Calculated properties

With r2SCAN+rVV10 shifted to the HSE06 gap, we obtain for C$_{13}$H$_{18}$N$_{2}$O (P2$_{1}$, monoclinic) an onset of direct absorption at 1 per μm of 4.95 eV, a theoretical onset above band gap of 0.08 eV, an onset of direct absorption at 10 per μm of 5.71 eV, a direct absorption at 589 nm of 0.00 per μm and an efficiency of an ideal solar cell 0.5 μm thick by direct absorption of 0.0 %. Calculations on AcPaSi$_{2}$O$_{8}$ (I-4m2, tetragonal) with r2SCAN shifted to the HSE06 gap + spin-orbit coupling yield an onset of direct absorption at 1 per μm of 3.98 eV, a theoretical onset above band gap of 0.04 eV, an onset of direct absorption at 10 per μm of 4.16 eV, a direct absorption at 589 nm of 0.00 per μm and an efficiency of an ideal solar cell 0.5 μm thick by direct absorption of 0.0 %. With r2SCAN+U shifted to the HSE06 gap, we obtain for Sr3Fe2MoO9 (P-3m1) an onset of direct absorption at 1 per μm of 3.19 eV, a theoretical onset above band gap of 0.23 eV, an onset of direct absorption at 10 per μm of 3.56 eV, a direct absorption at 589 nm of 0.00 per μm and an efficiency of an ideal solar cell 0.5 μm thick by direct absorption of 2.9 %. Calculations on the sodium tantalum sulfide NaTaS$_{6}$ (Cc, monoclinic) with r2SCAN shifted to the HSE06 gap yield an onset of direct absorption at 1 per μm of 2.86 eV, a theoretical onset above band gap of 0.08 eV, an onset of direct absorption at 10 per μm of 3.07 eV, a direct absorption at 589 nm of 0.00 per μm and an efficiency of an ideal solar cell 0.5 μm thick by direct absorption of 6.0 %.